We ran r2SCAN meta-GGA on Al₂Cu₃Au₂ [C2/m] and found that its shortest distance between two atoms is 2.564 Å. When NiPdCa₃ [P2₁/m] is calculated with r2SCAN meta-GGA, the shortest distance between two atoms is 2.246 Å. We ran r2SCAN meta-GGA on Sn₄Al₂Sr₃ [C2/m] and found that its shortest distance between two atoms is 2.736 Å. When Nb10C7 [C2/m] is calculated with DFT (PBEsol), the shortest distance between two atoms is 2.102 Å. When RbLiCd3O4 [Cm] is calculated with DFT (PBEsol), the shortest distance between two atoms is 1.962 Å. We ran HSE06 hybrid DFT on Al₃In₂As₅ [Cm] and found that its shortest distance between two atoms is 2.449 Å. We ran DFT (PBEsol) on Ni₅RhTi₆ [C2/m] and found that its shortest distance between two atoms is 2.499 Å. When Mn₂ScYCSi₂ [Cm] is calculated with r2SCAN meta-GGA, the shortest distance between two atoms is 1.827 Å.